Computed values

[DFT-r2SCAN] tetragonal PtCu [P4mm, No. 99]: ab-plane electron-phonon resistivity at 300 K = 5.267 μΩ·cm, phonon resistivity ρ_ph parallel to c at T = 300 K = 8.332 μΩ·cm, electron-phonon coupling constant λ = 0.221, electron mean free path at 300 K = 16.05 nm
[DFT-r2SCAN] trigonal BaSi2 [P-3m1, No. 164], at 6 GPa: ab-plane electron-phonon resistivity at 300 K = 20.57 μΩ·cm, phonon resistivity ρ_ph parallel to c at T = 300 K = 43.31 μΩ·cm, electron-phonon coupling constant λ = 0.421, electron mean free path at 300 K = 8.482 nm
[DFT-r2SCAN] trigonal B3N2As [P3m1, No. 156]: ab-plane electron-phonon resistivity at 300 K = 22.52 μΩ·cm, phonon resistivity ρ_ph parallel to c at T = 300 K = 41.68 μΩ·cm, electron-phonon coupling constant λ = 0.305, electron mean free path at 300 K = 14.01 nm
[DFT-r2SCAN] tetragonal BaPt2Al2 [I4/mmm, No. 139], fixed BaPt2Zn2 cell: ab-plane electron-phonon resistivity at 300 K = 16.66 μΩ·cm, phonon resistivity ρ_ph parallel to c at T = 300 K = 37.43 μΩ·cm, electron-phonon coupling constant λ = 0.495, electron mean free path at 300 K = 6.329 nm
[DFT-r2SCAN] Nb3Mo5 [P-4m2]: ab-plane electron-phonon resistivity at 300 K = 5.350 μΩ·cm, phonon resistivity ρ_ph parallel to c at T = 300 K = 5.164 μΩ·cm, electron-phonon coupling constant λ = 0.296, electron mean free path at 300 K = 15.16 nm
[DFT-r2SCAN] hexagonal Ti3SiN2 [P63/mmc, No. 194], fixed Ti3GeN2 cell: ab-plane electron-phonon resistivity at 300 K = 51.82 μΩ·cm, phonon resistivity ρ_ph parallel to c at T = 300 K = 66.35 μΩ·cm, electron-phonon coupling constant λ = 0.553, electron mean free path at 300 K = 3.246 nm
[DFT-r2SCAN] Zr4InN2S [P-6m2], on the lattice of Zr4InC2S: ab-plane electron-phonon resistivity at 300 K = 31.38 μΩ·cm, phonon resistivity ρ_ph parallel to c at T = 300 K = 105.7 μΩ·cm, electron-phonon coupling constant λ = 0.507, electron mean free path at 300 K = 4.824 nm
[DFT-PBEsol] tetragonal WIr [P4/nmm, No. 129]: ab-plane electron-phonon resistivity at 300 K = 33.24 μΩ·cm, phonon resistivity ρ_ph parallel to c at T = 300 K = 37.90 μΩ·cm, electron-phonon coupling constant λ = 0.681, electron mean free path at 300 K = 3.367 nm
[DFT-r2SCAN] ZrRu4Ga3 [P4/mmm]: ab-plane electron-phonon resistivity at 300 K = 18.63 μΩ·cm, phonon resistivity ρ_ph parallel to c at T = 300 K = 20.75 μΩ·cm, electron-phonon coupling constant λ = 0.345, electron mean free path at 300 K = 5.712 nm
[DFT-PBEsol] hexagonal ZrZnCu [P-6m2, No. 187]: ab-plane electron-phonon resistivity at 300 K = 86.35 μΩ·cm, electron-phonon coupling constant λ = 0.701, electron mean free path at 300 K = 2.884 nm
[DFT-r2SCAN] MgTiAu2 [P63/mmc], on the lattice of MgScAu2 (remark: doubtful): ab-plane electron-phonon resistivity at 300 K = 158.2 μΩ·cm, phonon resistivity ρ_ph parallel to c at T = 300 K = 141.9 μΩ·cm, electron-phonon coupling constant λ = 0.343, electron mean free path at 300 K = 4.104 nm
[DFT-r2SCAN] tetragonal MgTiAgIn [P4mm, No. 99]: ab-plane electron-phonon resistivity at 300 K = 25.57 μΩ·cm, phonon resistivity ρ_ph parallel to c at T = 300 K = 22.75 μΩ·cm, electron-phonon coupling constant λ = 0.332, electron mean free path at 300 K = 6.102 nm